At the GGA-PBEsol level, the CoRu(11-20) surface (No. 166) (slab thickness = 6.5 Å) (remark: not the ground state) shows a work function of 4.62 eV. At the r²SCAN level, CsCl-type MnNi shows a density of states within about 0.4 eV of the Fermi level of 0.426 states/eV per atom, a spin polarisation near the Fermi level of -31.85 % and a largest spin moment on one atom of 3.807 μB. According to GGA-PBE, a neutral Nb vacancy in NbPO5 (P4/nmm) (28-atom cell) has a largest shift of a host atom of 0.548 Å. According to rev-vdW-DF2, a (001)-cut slab of nickel germanide (film thickness ~9 Å) (remark: doubtful) has a density of states within about 0.2 eV of the Fermi level of 0.491 states/eV per atom. According to r2SCAN+rVV10, the (010) surface of Ni2GeSi (Pmc21) (17.2 Å film) (remark: doubtful: it includes the strain energy of another functional's geometry) has a surface energy of 2.40 J/m². According to GGA-PBEsol, the GST124(10-11) surface (No. 166) (slab thickness = 11.3 Å) (remark: doubtful) has a density of states within about 0.2 eV of the Fermi level of 0.454 states/eV per atom. At the r²SCAN level, the PdYGe(110) surface (No. 216) (slab thickness = 4.5 Å) shows a work function of 3.16 eV. According to r²SCAN, a neutral aluminum vacancy defect (Vac(Al)) (site 2 of 3) in Al3PAs2 (No. 9) (periodic cell with 36 atoms) (remark: doubtful: the moment doesn't fit the electron count, so bands are partly filled on this k-mesh) has a net spin moment of the cell of 1.556 μB and a largest spin moment on one atom of 0.201 μB. At the GGA-PBEsol level, NiAs-type nickel(II) telluride shows a density of states within about 0.4 eV of the Fermi level of 0.629 states/eV per atom. At the SCAN level, the zinc-blende aluminum nitride(110) surface (slab thickness = 7.8 Å) shows an electron affinity of 2.99 eV. In the lab, AlN (P63mc) shows an electron affinity of 1.9 eV. At the GGA-PBEsol level, K2NaAlH6 (Fm-3m) shows a volume of 12.8 Å³ per atom. At the GGA-PBE level, a (0001) film of Co (about 8 Å thick, with Pd for the outermost Co) shows a density of states within about 0.2 eV of the Fermi level of 1.001 states/eV per atom, a spin polarisation near the Fermi level of -58.76 % and a largest spin moment on one atom of 1.759 μB.